Within HSE06, Sc2AlN3 in P-3m1 (+1% uniaxial strain along [1-100]) is found to have a calculated E_gap of 1.42 eV.
Within PBE, Cs3Sb2I9 in P-3m1 ((0001) plane strained biaxially by +2.4%, remaining dimensions unchanged) is found to have an average ε∞ of 4.802 and a directionally averaged long-wavelength refractive index of 2.191.